DFT results

vdW-DF2 predicts that La₄Se₃SO₄ [Cm] has a computed band gap of 0.9 eV. r²SCAN predicts that a (100) slab of MoZrHf (about 8 Å thick, with Sc for the outermost Zr) has a computed band gap of 0.0 eV. HISS gives a (11-20) film of KCuCl2 (about 10 Å thick (on the ordered crystal's own axes)) a computed band gap of 5.5 eV. HISS gives the (001) surface of HfPdAu2 [Pmmn] (15.0 Å film) a computed band gap of 0.0 eV. HSE predicts that the (100) surface plane of MoTa [P4/nmm] (8.0 Å film) has a computed band gap of 0.0 eV. HSE predicts that La₅NO₂S₄ [C2/m] has a computed band gap of 2.3 eV. HSE gives the (010) surface of CaO2 [Pna21] (7.2 Å film) a computed band gap of 4.0 eV. HISS gives Mn₅Ta₄Ti [P4/mmm] a computed band gap of 0.0 eV. HSE predicts that the (010) surface of CuMoO4-III [P-1] (4.8 Å film) (remark: not the ground state) has a computed band gap of 3.2 eV. HSE gives the (100) surface of LaPd7As2 [I4/mmm] (4.1 Å film) a computed band gap of 0.0 eV. vdW-DF3-opt2 predicts that a (100) slab of Zn₄ZrHf (about 8 Å thick ({11-20} on the underlying hexagonal axes)) has a computed band gap of 0.0 eV. SG4 predicts that the (110) surface of In2BiTe [Cmcm] (9.1 Å film) has a computed band gap of 0.0 eV. HISS gives Nb₄SbSe₈ [F-43m] a computed band gap of 0.0 eV. rev-vdW-DF2 predicts that the (110) surface plane of GaRhRuZr [F-43m] (11.0 Å film) has a computed band gap of 0.0 eV. rVV10+SOC predicts that a sheet of ZrVSe4 [P2/m] (2 layers) has a computed band gap of 0.0 eV. GGA-PBEsol gives the (10-10) surface of Hf3Ir3GaGe2 [P-62m] (22.5 Å film) a computed band gap of 0.0 eV. HSE gives Pd₂UGe₂ [I4/mmm] (remark: not the ground state) a computed band gap of 0.0 eV. HSE predicts that the (110) surface plane of Zn₅SrBa₄ [P4/mmm] (8.4 Å film) has a computed band gap of 0.0 eV. HSE gives the (100) surface plane of Pt₅Rh [Cmmm] (3.9 Å film) a computed band gap of 0.0 eV. GGA-PBEsol predicts that Zn₂SrBaO₄ [Amm2] has a computed band gap of 2.2 eV. HSEsol+SOC gives AuV [P2₁/m] a computed band gap of 0.0 eV. HSE06+D3(BJ) gives a sheet of MoVTe4 [Cm] (2 layers) a computed band gap of 0.0 eV. HSE gives WSnCdO₆ [P4₂nm] a computed band gap of 3.7 eV. HSE predicts that the (001) surface plane of scheelite-type RbO₄I (6.5 Å film) has a computed band gap of 4.9 eV.